Computed values

With HISS, we obtain for monoclinic Ta5Nb2MoC8 (#6) (remark: doubtful: it includes the strain energy of another functional's geometry) a ΔH_mix relative to Ta3NbC4 (Fmm2) and NbMo3C4 (Fmm2) of 3.281 meV atom⁻¹.